DFT-PBEsol run on ordered In0.2Ga0.8P0.4As0.6 [Imm2, No. 44] finished: mean electron mass = 0.04 electron masses
SCAN0 run on LaLuAl2O6 [P4/mmm, No. 123], at 12 GPa finished: theoretical band gap = 5.83 eV
DFT-r2SCAN run on CdMgO2 [I-42d] finished: volume = 13.9 Å³ per atom
DFT-PBEsol run on Ag2Au5 [R-3m, No. 166] finished: lowest optical phonon at the zone centre (negative if imaginary) = 24.37 cm⁻¹
DFT-HSE06 run on BeHg3STe3 [Pmm2, No. 25] (remark: doubtful) finished: theoretical smallest direct gap = 0.452 eV
PBEsol+DMFT run on Mn2Fe3Co2 [I4mm] finished: theoretical band gap = 0.00 eV
PBEsol+DMFT run on Nb2CoIrPt8 [P-4m2, No. 115] finished: largest lasting moment of a d shell in the paramagnet = 1.887 μB, largest instantaneous moment of a d shell = 1.975 μB
PET-OMat-S (machine-learned potential) run on As4GeS8 [F-43m, No. 216], at 1.5 GPa finished: volume = 22.5 Å³ per atom